Q: What does r2SCAN+rVV10 give for Bi2AlIn in R-3m?
A: The net magnetization is 0.00 μB/atom.

Task: estimate the r²SCAN result for HgMg2O3 in R-3m.
Answer: net magnetization 0.00 μB/atom

Task: estimate the r²SCAN result for MnLiSe2 in Fd-3m.
Answer: density ρ 4.85 g/cm^3, ΔE vs. competing phases 14 meV atom⁻¹, cohesive energy 3.47 eV atom⁻¹ and density of states at the Fermi level 0.40 per eV per atom

Task: estimate the r²SCAN result for MoGaCuO5 in P2_1/c.
Answer: net magnetization 0.00 μB/atom